{"formula": "Rh", "sg": "#225", "case": "bismuth replacing rhodium at the 60-degree (1/2)⟨110⟩ dislocation, Burgers vector 1/2⟨110⟩, line along ⟨110⟩, glide plane (111), one defect per 8.0 Å of line", "xc": "RPBE on PBEsol geometries", "remark": "the same calculation in r2SCAN missed its lab check in other metals", "binding energy to the dislocation (positive = attractive) [eV]": 0.90}
{"formula": "surface reaction CH₃OH_ads → CH₃O_ads + H_ads on single-crystal W(110)", "xc": "RPBE//rev-vdW-DF2", "remark": "not checked against measurements", "reaction energy relative to isolated adsorbed species, without coadsorbate interactions [eV]": -1.22}
{"formula": "low-density a-InGaZnO₄ model with ρ = 5.24 g·cm⁻³", "case": "O atom (bonded to 1 In and 2 Zn; 3.76 Å from the defect) at an O vacancy (charge +2; the missing O was bonded to 1 In, 1 Ga and 1 Zn; nearest metals In at 2.6 Å, Zn at 2.9 Å and Zn at 3.4 Å)", "xc": "HSE06 on r2SCAN geometries", "remark": "such values missed their lab check; a learned potential made the glass; includes a lasting rearrangement of the glass", "C_Q (e²qQ/h) of ¹⁷O [MHz]": 5.61}
{"formula": "interstitial O₂ in amorphous In-Ga-O (In:Ga = 1:1)", "case": "at a site beside a void where it rests at charge 0 as a triplet O2 molecule, with O bonded to no metal, and O bonded to In at 2.44 Å, Fermi level at the conduction band minimum, against O2 gas", "xc": "DD-PBE0", "remark": "a learned potential made the glass; not checked against measurements, and a related check on crystals missed; without dispersion; one site in one model", "defect formation energy E^f[X^q] for q = 0 [eV]": 1.31, "defect formation energy E^f[X^q] for q = -1 [eV]": -0.23, "defect formation energy E^f[X^q] for q = -2 [eV]": -1.11}
{"formula": "gas-phase dissociative ionization e⁻ + In(NMe2) → In + NMe2⁺ + 2 e⁻", "xc": "r2SCAN-D4//ωB97X-D3(BJ)", "remark": "not checked against measurements; a ground state's spin is unsure; the ion is taken intact, though it has a lower isomer", "thermochemical reaction threshold ΔE(0 K) [eV]": 10.94}
{"formula": "one Co atom on free-standing pristine monolayer 1H-MoTe2", "xc": "RPBE on r2SCAN+rVV10 geometries", "remark": "not checked against measurements", "barrier to cross the sheet from its most stable binding site [eV]": 2.08}
{"formula": "β-Si₃N₄(0001) surface with 6.0 NH₂/nm² and 6.0 NH/nm²", "case": "reaction N-Hf(NH2)2(NEtMe)* + NH3 → N-Hf(NH2)3* + HNEtMe (co-reactant's ligand exchange; following N-H* + Hf(NEtMe)4 → N-Hf(NEtMe)3* + HNEtMe and then N-Hf(NEtMe)3* + NH3 → N-Hf(NH2)(NEtMe)2* + HNEtMe and then N-Hf(NH2)(NEtMe)2* + NH3 → N-Hf(NH2)2(NEtMe)* + HNEtMe; the grafted Hf is bonded to one NH and one NH2 of the surface), 1.50 nm² cell", "xc": "RPBE//r2SCAN+rVV10", "remark": "r2SCAN+rVV10 missed its lab check on barriers", "activation energy from the adsorbed state [eV]": 0.66, "E_TS − E(separated reactants) [eV]": 0.59, "reverse barrier from the adsorbed products [eV]": 0.24, "E_a,overall incl. desorption (largest energy increase from any state to a later one) [eV]": 0.66}
{"formula": "shorted MIM capacitor with a wurtzite Al₀.₆₇Sc₀.₃₃N(0001) dielectric and Pt(111) electrodes", "case": "8 cation planes thick, ordered alloy with zigzag chains of the rarer cation, fcc Pt strained to fit the film, abrupt single-domain model, with Al in place of all the outermost cations at its top interface, polarized toward the top interface, at the interface that the polarization points away from", "xc": "r2SCAN+rVV10", "remark": "not checked against measurements", "areal density of Al(film)–Pt(electrode) contacts [per nm²]": 21.7, "minimum d(Al–Pt) across the interface (film Al, electrode Pt) [Å]": 3.02, "mean interfacial bond length between film Al and electrode Pt [Å]": 3.05}
{"formula": "elementary step c-(CH(O)CHCHCHCHCH)* → C₆H₆* + O* over Mo(110)", "xc": "harmonic transition-state theory on rev-vdW-DF2", "remark": "this method missed its lab check on barriers", "log10 of the forward rate constant in s⁻¹ at 200 °C": 11.5, "log10 of the forward rate constant in s⁻¹ at 300 °C": 11.8, "log10 of the forward rate constant in s⁻¹ at 400 °C": 12.0, "log10 of the reverse rate constant in s⁻¹ at 300 °C, per site at unit coverages": -5.5}
{"formula": "amorphous SiO2 with 4.1 OH per nm²", "case": "reaction [C7H17NO2Si]H* + Hf(NMe2)4 → [C7H17NO2Si]Hf(NMe2)3* + HNMe2 (Hf(NMe2)4 = tetrakis(dimethylamido)hafnium) at a full inhibitor layer of (3-aminopropyl)triethoxysilane (bound by APTES + H* → SiC7H18NO2* + C2H6O; 1.4 per nm²), 1.45 nm² cell, gas at 10 Pa", "xc": "transition-state theory on HSE06-D3(BJ)//r2SCAN+rVV10", "remark": "not checked against measurements; a higher saddle may lie on the way; one patch of a glass that a learned potential made; the slab has a lower form; with estimated vibrations", "log10 k_fwd (k_fwd in s⁻¹, adsorbed reactant) at 250 °C": 9.5}
{"formula": "monoclinic HfO₂", "case": "Cu incorporated on the Hf sublattice, charge -3, atom: Hf with 7 O at 1.95 to 2.32 Å, 3.4 Å from the defect", "xc": "r²SCAN", "ground-state q_Bader(Hf) [e]": 2.63, "shift in the QTAIM atomic charge of Hf from its value in the defect-free crystal [e]": -0.03}
{"formula": "individual rhodium atom adsorbed on Si(111) whose outermost atoms are each terminated by one fluorine atom", "xc": "PBEsol", "remark": "the same calculation in r2SCAN+rVV10 missed its lab check on barriers; it lies within the top layers, so is no ordinary adatom; an idealized termination", "surface migration energy by the hopping mechanism, easiest direction [eV]": 1.992}